According to HSE12, As_Se (next to 1 Ga and 3 V) in V3CoGaSe8 (R3m) (1/16 substitution) has a total magnetic moment per cell of 9 μB and a maximum local spin moment of 1.768 μB.
At the LDA level, Zn_Si (site 4 of 5) in SiC (P3m1) (1/20 substitution) (remark: doubtful: the moment doesn't fit the electron count, so bands are partly filled on this k-mesh) shows a total magnetic moment per cell of 0.615 μB and a maximum local spin moment of 0.115 μB.
At the HSE06 level, Ni substituting for Cu in PdCuF6 (R-3) (1 in 4) shows a total magnetic moment per cell of 5 μB and a maximum local spin moment of 1.799 μB.
At the r2SCAN level, Nb_Si in β-Sr2SiO4 (P21/c) (1/4 substitution) shows a total magnetic moment per cell of 1 μB and a maximum local spin moment of 0.306 μB.
According to r2SCAN+D3(BJ), a neutral Ti-on-As antisite in BaTiAs2O8 (P-3) (36-atom cell) (remark: doubtful: the cell isn't fully relaxed) has a total magnetic moment per cell of 1 μB and a maximum local spin moment of 0.197 μB.
At the mBEEF level, C substituting for O (site 1 of 3) in Ba5Co5O14 (P-3m1) (1 in 14) shows a total magnetic moment per cell of 11 μB and a maximum local spin moment of 2.953 μB.
At the PBEsol level, V_Hg^0 (site 1 of 2) in Hg3Zn4S7 (I-4m2) (28-atom supercell) (remark: doubtful) shows a total magnetic moment per cell of 0.332 μB and a maximum local spin moment of 0.036 μB.
According to TASK, Ga_Ge in Cs2GeF2Cl4 (I4/mmm) (1/4 substitution) (remark: doubtful) has a total magnetic moment per cell of 0.274 μB and a maximum local spin moment of 0.048 μB.
At the PBEsol+SOC level, Ta_Sn in Cd2SnSiAs4 (I-4) (1/4 substitution) shows a total magnetic moment per cell of 0.923 μB, a maximum local spin moment of 0.500 μB and a magnitude of the largest atomic orbital magnetic moment of 0.117 μB.
According to TASK, Ca_V in Y2VO5 (C2/c) (1/4 substitution) has a total magnetic moment per cell of 1 μB and a maximum local spin moment of 1.005 μB.
According to r2SCAN, Te substituting for Cl (site 6 of 6) in AlICl6 (P21) (1 in 24) has a total magnetic moment per cell of 1 μB and a maximum local spin moment of 0.493 μB.
According to PBEsol, vanadium substituting for titanium in ilmenite-type NiTiO3 (1/8 substitution) (remark: not the ground state) has a total magnetic moment per cell of 15 μB and a maximum local spin moment of 1.500 μB.
At the r2SCAN level, neutral Cu on the B site in B2 Cu1 O6 Sn1 (No. 2) (30-atom supercell) shows a total magnetic moment per cell of 3 μB and a maximum local spin moment of 0.746 μB.
At the optPBE-vdW level, Y_La in Ba2LaRuO6 (R-3) (1/4 substitution) (remark: not the ground state; doubtful: the moment doesn't fit the electron count, so bands are partly filled on this k-mesh) shows a total magnetic moment per cell of 8.754 μB and a maximum local spin moment of 1.849 μB.
According to r2SCAN, N_O (site 2 of 2) in TiSn2O6 (P42/mnm) (1/24 substitution) has a total magnetic moment per cell of 1 μB and a maximum local spin moment of 0.755 μB.
According to M06, V_Sb^0 (site 3 of 3) in Ga2B4As3Sb3 (P3m1) (36-atom supercell) (remark: doubtful) has a total magnetic moment per cell of 0.000 μB and a maximum local spin moment of 0.044 μB.
According to PBEsol, Nb substituting for Mg in MgO2 (Pa-3) (1 in 8) has a total magnetic moment per cell of 3 μB and a maximum local spin moment of 0.593 μB.
According to r2SCAN, Zn substituting for B (site 1 of 2) in SnB4O7 (Pmn21) (1 in 16) has a total magnetic moment per cell of 0.999 μB and a maximum local spin moment of 0.391 μB.
According to r2SCAN, V_W^0 in WMnFe4 (F-43m) (24-atom supercell) (remark: doubtful: two programs disagree under PBEsol) has a total magnetic moment per cell of 49.64 μB.
At the r2SCAN level, As_Ni^0 in SrNi2As2O8 (R-3) (52-atom supercell) shows a total magnetic moment per cell of 13 μB and a maximum local spin moment of 1.653 μB.
According to PBEsol, K substituting for Sr in BaSrNCl (R3m) (1 in 7) has a total magnetic moment per cell of 1 μB and a maximum local spin moment of 0.204 μB.
At the r2SCAN level, Bi substituting for Te (next to 6 Li and 3 Na) in NaLiTe (P-62m) (11.1% Bi) shows a total magnetic moment per cell of 1 μB and a maximum local spin moment of 0.355 μB.
At the PBEsol+SOC level, rhenium substituting for selenium in beta-InSe (6.25% Re doping) (remark: doubtful: the moment doesn't fit the electron count, so bands are partly filled on this k-mesh) shows a total magnetic moment per cell of 2.897 μB, a maximum local spin moment of 2.140 μB and a magnitude of the largest atomic orbital magnetic moment of 0.277 μB.
At the PBEsol+U level, Ta_Cr (site 1 of 2) in Cr3Mn3O8 (C2/m) (1/6 substitution) (remark: not the ground state) shows a total magnetic moment per cell of 45 μB and a maximum local spin moment of 4.670 μB.
According to PBEsol+SOC, N_S (site 2 of 3) in KCeSiS4 (P21/m) (x_N = 6.25%) (remark: doubtful: the moment doesn't fit the electron count, so bands are partly filled on this k-mesh) has a total magnetic moment per cell of 2.743 μB, a maximum local spin moment of 0.787 μB and a magnitude of the largest atomic orbital magnetic moment of 0.707 μB.
At the r2SCAN level, V_F^0 (site 1 of 4) in Cs2PaF7 (C2/c) (40-atom supercell) shows a total magnetic moment per cell of 1 μB and a maximum local spin moment of 0.525 μB.
According to r2SCAN, Ru_Be in zinc blende BeS (1/27 substitution) has a total magnetic moment per cell of 2 μB and a maximum local spin moment of 1.183 μB.
According to PBEsol+D3(BJ), Si_As in Al4P3As (P3m1) (1/4 substitution) (remark: doubtful: the moment doesn't fit the electron count, so bands are partly filled on this k-mesh) has a total magnetic moment per cell of 0.556 μB and a maximum local spin moment of 0.088 μB.
At the AK13 level, Al_P^0 in GaAlPAs (P3m1) (36-atom supercell) (remark: doubtful) shows a total magnetic moment per cell of 2.026 μB.
According to r2SCAN, Nb_In in thortveitite-type In2Si2O7 (1/6 substitution) has a total magnetic moment per cell of 1.925 μB and a maximum local spin moment of 1.432 μB.
According to rVV10, As_C in Y2CBr2 (R-3m) (1/7 substitution) (remark: doubtful) has a total magnetic moment per cell of 0.280 μB and a maximum local spin moment of 0.009 μB.
At the PBEsol level, Y_W (site 2 of 2) in monoclinic WO3 (P21/c) (1/8 substitution) shows a total magnetic moment per cell of 3 μB and a maximum local spin moment of 0.397 μB.